DFT results

## AgAl₄InSe₈ (P4̄2m, #111)
DFT (r2SCAN) results
Debye temperature from elastic constants: 228.1 K

## Sc₅TiAs₆ (C2/m, #12)
DFT-PBEsol results
Debye temperature from elastic constants: 418.9 K